{"compound": "Na3LaY2Se6", "space_group": "C2/m", "method": "r2SCAN + spin-orbit coupling", "valence split off energy [eV]": 0.40, "valence spin splitting [meV]": 0.00, "valence spin splitting coefficient α [eV Å]": 0.00, "conduction spin splitting [meV]": 0.00, "conduction spin splitting coefficient α [eV Å]": 0.00}
{"compound": "Fr2NaCoH6", "space_group": "P-3m1", "method": "r2SCAN + spin-orbit coupling", "valence split off energy [eV]": 0.065, "valence spin splitting [meV]": 0.00, "valence spin splitting coefficient α [eV Å]": 0.00, "conduction spin splitting [meV]": 0.00, "conduction spin splitting coefficient α [eV Å]": 0.00}
{"compound": "Sr2AlNbO6", "space_group": "Fm-3m", "method": "r2SCAN + spin-orbit coupling", "valence split off energy [eV]": 0.018, "valence spin splitting [meV]": 0.00, "valence spin splitting coefficient α [eV Å]": 0.00, "conduction split off energy [eV]": 0.10, "conduction spin splitting [meV]": 0.00}
{"compound": "Ra2SrTeO6", "space_group": "Fm-3m", "method": "r2SCAN + spin-orbit coupling", "valence split off energy [eV]": 0.018, "valence spin splitting [meV]": 0.00, "valence spin splitting coefficient α [eV Å]": 0.00, "conduction spin splitting [meV]": 0.00, "conduction spin splitting coefficient α [eV Å]": 0.00}
{"compound": "SrCa3Se4", "space_group": "P4/mmm", "method": "r2SCAN + spin-orbit coupling", "valence split off energy [eV]": 0.40, "valence spin splitting [meV]": 0.00, "valence spin splitting coefficient α [eV Å]": 0.00, "conduction spin splitting [meV]": 0.00, "conduction spin splitting coefficient α [eV Å]": 0.00}
{"compound": "LuOBr", "space_group": "P4/nmm", "method": "r2SCAN + spin-orbit coupling", "valence split off energy [eV]": 0.32, "valence spin splitting [meV]": 0.00, "valence spin splitting coefficient α [eV Å]": 0.00, "conduction spin splitting [meV]": 0.00, "conduction spin splitting coefficient α [eV Å]": 0.00}
{"compound": "SrLa2S2F4", "space_group": "I4/mmm", "method": "r2SCAN + spin-orbit coupling", "valence split off energy [eV]": 0.14, "valence spin splitting [meV]": 0.00, "valence spin splitting coefficient α [eV Å]": 0.00, "conduction spin splitting [meV]": 0.00, "conduction spin splitting coefficient α [eV Å]": 0.00}
{"compound": "zinc-blende MgSe", "space_group": "F-43m", "method": "r2SCAN + spin-orbit coupling", "valence split off energy [eV]": 0.38, "valence spin splitting [meV]": 0.00, "conduction spin splitting [meV]": 0.00}
{"compound": "Rb3TaTeSe3", "space_group": "R3m", "method": "r2SCAN + spin-orbit coupling", "valence split off energy [eV]": 0.26, "valence spin splitting [meV]": 0.00, "conduction spin splitting [meV]": 0.00, "conduction spin splitting coefficient α [eV Å]": 0.08}
{"compound": "Fr2RbLaF6", "space_group": "Fm-3m", "method": "r2SCAN + spin-orbit coupling", "valence split off energy [eV]": 0.29, "valence spin splitting [meV]": 0.00, "valence spin splitting coefficient α [eV Å]": 0.00, "conduction spin splitting [meV]": 0.00, "conduction spin splitting coefficient α [eV Å]": 0.00}
{"compound": "Zn2SnSe4", "space_group": "I-42m", "method": "r2SCAN + spin-orbit coupling", "valence split off energy [eV]": 0.37, "valence spin splitting [meV]": 0.00, "valence spin splitting coefficient α [eV Å]": 0.14, "conduction spin splitting [meV]": 0.00, "conduction spin splitting coefficient α [eV Å]": 0.12}
{"compound": "cubic K2LiAlF6", "space_group": "Fm-3m", "method": "r2SCAN + spin-orbit coupling", "valence split off energy [eV]": 0.033, "valence spin splitting [meV]": 0.00, "valence spin splitting coefficient α [eV Å]": 0.00, "conduction spin splitting [meV]": 0.00, "conduction spin splitting coefficient α [eV Å]": 0.00}
{"compound": "Ag2GaAlTe4", "space_group": "I-4", "method": "r2SCAN + spin-orbit coupling", "valence split off energy [eV]": 0.66, "valence spin splitting [meV]": 18, "valence spin splitting coefficient α [eV Å]": 0.43, "conduction spin splitting [meV]": 0.00, "conduction spin splitting coefficient α [eV Å]": 0.06}
{"compound": "ZnAlPSe", "space_group": "R3m", "method": "r2SCAN + spin-orbit coupling", "valence split off energy [eV]": 0.21, "valence spin splitting [meV]": 0.00, "conduction spin splitting [meV]": 0.00}
{"compound": "Na2Y2ZrSe6", "space_group": "C2/m", "method": "r2SCAN + spin-orbit coupling", "valence split off energy [eV]": 0.42, "valence spin splitting [meV]": 0.00, "valence spin splitting coefficient α [eV Å]": 0.00, "conduction spin splitting [meV]": 0.00, "conduction spin splitting coefficient α [eV Å]": 0.00}
{"compound": "K2ThTeO6", "space_group": "Fm-3m", "method": "r2SCAN + spin-orbit coupling", "valence split off energy [eV]": 0.018, "valence spin splitting [meV]": 0.00, "valence spin splitting coefficient α [eV Å]": 0.00, "conduction spin splitting [meV]": 0.00, "conduction spin splitting coefficient α [eV Å]": 0.00}
{"compound": "Tl4HgU3O12", "space_group": "Im-3m", "method": "r2SCAN + spin-orbit coupling", "valence split off energy [eV]": 0.077, "valence spin splitting [meV]": 0.00, "valence spin splitting coefficient α [eV Å]": 0.00, "conduction spin splitting [meV]": 0.00, "conduction spin splitting coefficient α [eV Å]": 0.00}
{"compound": "Li2InAlTe4", "space_group": "I-4", "method": "r2SCAN + spin-orbit coupling", "valence split off energy [eV]": 0.83, "valence spin splitting [meV]": 0.00, "valence spin splitting coefficient α [eV Å]": 0.12, "conduction spin splitting [meV]": 0.00, "conduction spin splitting coefficient α [eV Å]": 0.13}
{"compound": "In2AlAs3", "space_group": "I-4m2", "method": "r2SCAN + spin-orbit coupling", "valence split off energy [eV]": 0.33, "valence spin splitting [meV]": 0.00, "conduction spin splitting [meV]": 0.00}
{"compound": "Ba2MgMoO6", "space_group": "Fm-3m", "method": "r2SCAN + spin-orbit coupling", "valence split off energy [eV]": 0.018, "valence spin splitting [meV]": 0.00, "valence spin splitting coefficient α [eV Å]": 0.00, "conduction spin splitting [meV]": 0.00, "conduction spin splitting coefficient α [eV Å]": 0.00}
{"compound": "Sr2GaNbO6", "space_group": "Fm-3m", "method": "r2SCAN + spin-orbit coupling", "valence split off energy [eV]": 0.018, "valence spin splitting [meV]": 0.00, "valence spin splitting coefficient α [eV Å]": 0.00, "conduction split off energy [eV]": 0.10, "conduction spin splitting [meV]": 0.00}
{"compound": "Mg2CdZnS4", "space_group": "I-42m", "method": "r2SCAN + spin-orbit coupling", "valence split off energy [eV]": 0.066, "valence spin splitting [meV]": 0.00, "conduction spin splitting [meV]": 0.00}
{"compound": "cubic NaTaO3", "space_group": "Pm-3m", "method": "r2SCAN + spin-orbit coupling", "valence split off energy [eV]": 0.019, "valence spin splitting [meV]": 0.00, "valence spin splitting coefficient α [eV Å]": 0.00, "conduction split off energy [eV]": 0.45, "conduction spin splitting [meV]": 0.00}
{"compound": "In2AlSb3", "space_group": "I-4m2", "method": "r2SCAN + spin-orbit coupling", "valence split off energy [eV]": 0.70, "valence spin splitting [meV]": 0.00, "valence spin splitting coefficient α [eV Å]": 0.07, "conduction spin splitting [meV]": 0.00, "conduction spin splitting coefficient α [eV Å]": 0.07}